When a sheet of Si4H (with Br for the outermost H) is calculated with optB86b-vdW, the calculated energy band gap is 0.85 eV.